First-principles data

formula  system  method  remark  result
Ge in place of Ga at the 180° domain wall on (10-10) in wurtzite GaN  the zigzag inversion boundary IDB*, charge +1, one defect per 99 Å² of wall, wall moving held flat  PBEsol on r²SCAN+rVV10 geometries  not checked against measurements; uncorrected for its images' field, which can attract the wall  barrier for the wall to step through the defect (easier direction) 3.372 eV; barrier for the wall to step through the defect (harder direction) 3.504 eV; highest overall climb for the wall to pass the defect (easier direction) 3.435 eV; highest overall climb for the wall to pass the defect (harder direction) 3.504 eV
Al replacing Ga at the 180° (10-10) DW in wurtzite-phase GaN  IDB*-type inversion domain wall (zigzag), defect in the 0 charge state, areal defect density 1/99 Å⁻², flat-wall migration  PBEsol on r²SCAN+rVV10 geometries  not checked against measurements  barrier for the wall to step through the defect (easier direction) 3.352 eV; barrier for the wall to step through the defect (harder direction) 3.371 eV; highest overall climb for the wall to pass the defect (easier direction) 3.356 eV; highest overall climb for the wall to pass the defect (harder direction) 3.371 eV; barrier for the same area of wall without the defect 3.305 eV